DFT results

Within r²SCAN, SrTiF6 (R-3) is found to have a crystal density of 2.72 g/cc, a ΔE vs. competing phases of 14 meV per atom and an atomisation energy per atom of 5.38 eV/atom.